Computed values

Task: estimate the DFT-PBEsol result for Sn3GeSi2N8 (space group Pm, monoclinic).
Answer: atomic volume 13 Å3/atom

Q: What does DFT-PBEsol give for HfZr2TiO8 (space group P2/m)?
A: The lattice parameter a is 6.096 angstrom, the lattice constant b is 3.539 angstrom, the lattice constant c is 6.114 angstrom, the ρ is 7.175 g/cm3, the mean nearest-neighbor separation is 2.126 angstrom and the interaxial angle β in the conventional cell is 109.6 degrees.

Q: What does SCAN give for tetragonal hafnium oxide (remark: doubtful: it includes the strain energy of another functional's geometry)?
A: The E_f is -3.9 eV/atom.
Experiment gives HfO2 (phase not stated) a formation enthalpy of -266 kcal/mol, or -3.84 eV/atom (298 K).

Q: What does rVV10 give for ordered Ga0.25Al0.75N (space group P-43m, cubic)?
A: The atomic volume is 11 Å3/atom.

Task: estimate the DFT (LDA) result for HfVCN (space group R3m, rhombohedral).
Answer: average DOS within approximately ±0.2 eV of the Fermi level 0.429 states/eV per atom and average v_F 4.156 10⁵ m/s

Q: What does DFT-PBEsol give for the Ca-Au-Cd compound CaAu2Cd (space group Fm-3m, cubic) (on the lattice of CaPd2Cd)?
A: The average DOS within approximately ±0.2 eV of the Fermi level is 0.363 states/eV per atom, the average v_F is 9.881 10⁵ m/s, the isotropic shear modulus μ (Hill approximation) is 30.49 GPa, the E_Hill is 84.83 GPa, the elastic stiffness c11 is 143.4 GPa and the elastic stiffness c12 is 123.2 GPa.

Q: What does PET-OMat-S (machine-learned potential) give for erbium scandium carbide (ErScC4) (space group Pmmm, orthorhombic)?
A: The isotropic shear modulus μ (Hill approximation) is 91.88 GPa, the E_Hill is 233.9 GPa, the Poisson's ratio ν_H in the Hill approximation is 0.273, the longitudinal wave velocity of the polycrystalline aggregate is 6.365 km/s, the speed of sound (shear waves, polycrystal) is 3.559 km/s and the Debye temperature Θ_D from the average sound velocity is 548.8 K.

Q: What does DFT-PBE give for ordered Hf0.5Zr0.5O2 (space group I4_1md, tetragonal) (remark: doubtful: it includes the strain energy of another functional's geometry)?
A: The configurational energy (P-4m2 ordering taken as zero) is -0.567 meV per atom.

Q: What does DFT-PBE give for the La-Rh compound La4Rh3 (space group I-43d, cubic) (+1.5% biaxial strain in the (110) plane, other dimensions held)?
A: The average DOS within approximately ±0.4 eV of the Fermi level is 0.591 states/eV per atom, the strain energy per atom is 4.263 meV per atom and the mean in-plane stress σ_∥ (positive = tensile) is 1.811 GPa.

Q: What does DFT (LDA) give for Sc2GeSiO7 (space group Cm, monoclinic) (-0.8% biaxial strain in the (001) plane) (remark: doubtful: it includes the strain energy of another functional's geometry)?
A: The strain energy per atom is -0.832 meV per atom.

Q: What does DFT-r2SCAN give for a 2D slab of antimony telluride (-2% biaxial strain in its plane) (remark: without LO-TO splitting)?
A: The highest optical phonon frequency at Γ is 183 cm-1.

Task: estimate the DFT-PBEsol result for titanium platinum nickel germanide (Ti4Pt3NiGe4) (space group R3m, rhombohedral) (+3% biaxial strain in the (0001) plane) (remark: doubtful: the k-points may have missed a band edge, or a crossing of bands).
Answer: m_e* 3.36 m_e

Task: estimate the DFT-r2SCAN result for C11b niobium disilicide (space group I4/mmm, tetragonal).
Answer: average DOS within approximately ±0.2 eV of the Fermi level 0.285 states/eV per atom and average v_F 7.329 10⁵ m/s

Q: What does rev-vdW-DF2 give for niobium molybdenum nitride (NbMoN2) (space group P-3m1, trigonal) (+2.4% biaxial strain in the (10-10) plane)?
A: The average DOS within approximately ±0.2 eV of the Fermi level is 0.442 states/eV per atom and the average v_F is 5.373 10⁵ m/s.

Task: estimate the PBE+D3(BJ) result for In9Al2GaTe3Se9 (space group P31m, trigonal) (+2% biaxial strain in the (0001) plane, other dimensions held).
Answer: strain energy per atom 5.994 meV per atom and mean in-plane stress σ_∥ (positive = tensile) 1.539 GPa

Task: estimate the MS2 result for magnesium cadmium oxide (Mg5CdO6) (space group C2/m, monoclinic) (+1.5% biaxial strain in the (001) plane).
Answer: atomic volume 10 Å3/atom